Simulation summary

r2SCAN+U predicts that CrFe₂O₄ (Imma, orthorhombic) has a bipolar splitting of 0.69 eV.
r2SCAN+rVV10 predicts that PrThSbTe (F-43m) (no spin) has a formation energy of -1.2 eV per atom.
PBE predicts that spinel In₂MgO₄ (Fd3̄m, cubic) has a bulk modulus of 130 GPa.
r2SCAN+rVV10 gives (SCl3)(ICl4) (Cm) a density of 2.41 g/cm³, an energy above competing phases of 50 meV/atom and a cohesive energy of 1.84 eV/atom.
HSE06 predicts that NaK₃O₂ (P4₂/mcm, tetragonal) has a net magnetic moment of 0.0 μB per atom.
PBE gives Zr5B4Cl (P-3m1) a density of 5.67 g/cm³, a cohesive energy of 6.59 eV/atom and a states at Fermi level of 0.45 per eV per atom.
r2SCAN+U predicts that Fe₂CaO₄ (Cmc2₁, orthorhombic) has a formation energy of -2.1 eV per atom. Experiment gives Fe2CaO4 (Pnma) a formation enthalpy of -1476.5 kJ/mol, or -2.1862 eV/atom (298 K).
r2SCAN+U predicts that FeCoF₆ (P1̄, triclinic) has a net magnetic moment of 0.1 μB per atom.
r2SCAN predicts that Ag₄Rb₂S₃ (C2/m, monoclinic) has an energy to give off solid S of 0.65 eV per atom and a mass that the first step gives off as S of 4.6 %.
r2SCAN+rVV10 predicts that PtPb₂I₆ (P2₁/c, monoclinic) has a density of 7.08 g/cm³, an energy above competing phases of 68 meV/atom and a cohesive energy of 2.82 eV/atom.
HSE06 predicts that BiAuBa₂ (I4/mmm, tetragonal) has a computed least direct gap of 0.71 eV.
r2SCAN predicts that Pd₃Li₁₃ (P4/nmm, tetragonal) has a computed band gap of 0.0 eV.
r2SCAN+rVV10 gives P4N4Cl8 (I-4) a density of 2.23 g/cm³, an energy above competing phases of 10 meV/atom and a cohesive energy of 3.51 eV/atom. Experimentally, P4N4Cl8 (cyclic tetramer) has a density of 2.18 g/cm³.
PBE predicts that TaTiB₃ (Cmcm, orthorhombic) has a volume of 10 Å³ per atom.
r2SCAN gives AlPtLa (Pnma, orthorhombic) a net magnetic moment of 0.0 μB per atom.
PBE predicts that IrF₅ (Cmcm, orthorhombic) has a density of 3.85 g/cm³, an energy above competing phases of 57 meV/atom and a cohesive energy of 3.59 eV/atom.
r2SCAN predicts that Li2GeF6 (P-31m) has a computed band gap of 7.4 eV.
r2SCAN+U+rVV10 gives BeWCl5 (C2/m) a density of 3.38 g/cm³ and an energy above competing phases of 29 meV/atom.
r2SCAN gives NdCu2Ga6 (P4/mmm) a volume of 17 Å³ per atom.
r2SCAN+rVV10 predicts that CdPtB₂O₆ (R3̄, rhombohedral) has a formation energy of -1.8 eV per atom.
r2SCAN predicts that Rh₅CoMg₂B₂ (P4/mbm, tetragonal) has a volume of 13 Å³ per atom.
PBEsol+DMFT at 600 K, paramagnetic gives Li2CrO3 (C2/m) (double counting: following, kelvin: 600) a paramagnet's gap by DMFT of 0.0 eV, a mass enhancement by DMFT of 5.3, an electronic heat capacity coefficient γ by DMFT, per formula unit of 32.9 mJ/(mol K²), a paramagnet's largest lasting local moment along one axis by DMFT of 1.9 μB and a largest instantaneous local moment along one axis by DMFT of 2.31 μB.
r2SCAN+rVV10 predicts that Cd₂HgAsAt₃ (Pmm2, orthorhombic) has a formation energy of -0.3 eV per atom.
r2SCAN predicts that Ga₂Pd₃Y (P6/mmm, hexagonal) has a density of 8.67 g/cm³, a cohesive energy of 4.49 eV/atom and a states at Fermi level of 0.526 per eV per atom.
vdW-DF-cx gives WAg₂Se₄ (I4̄2m, tetragonal) a formation energy of -0.1 eV per atom.
r2SCAN gives Zr₂LiSb₃ (P4̄m2, tetragonal) a computed band gap of 0.0 eV.
r2SCAN predicts that CuLi₂F₄ (P2/c, monoclinic) has a formation energy of -2.6 eV per atom.
r2SCAN+U+rVV10 predicts that Cr2TaO6 (P21) has a density of 6.81 g/cm³ and an energy above competing phases of 5 meV/atom.
r2SCAN+U predicts that InNiNaF₆ (P321, trigonal) has a density of 4.36 g/cm³ and an energy above competing phases of -3 meV/atom.
r2SCAN+U gives Fe2CrO3F3 (P-3) (remark: the magnetic order is undecided) a net magnetic moment of 0.3 μB per atom.
r2SCAN predicts that TiAg₂O₃ (Fddd, orthorhombic) has a density of 6.91 g/cm³, an energy above competing phases of 97 meV/atom and a cohesive energy of 4.80 eV/atom.
r2SCAN+rVV10 gives corundum-type Lu₂S₃ a volume of 23 Å³ per atom.